Simulation summary

r2SCAN+SOC predicts that orthorhombic TiWN [Imma] has a mean density of states in a window of roughly ±0.2 eV centred on EF of 0.485 states/eV per atom.
DFT-r2SCAN gives rhombohedral Zr2Pt2PbSn [R3m] a V/N of 22.1 Å³ per atom.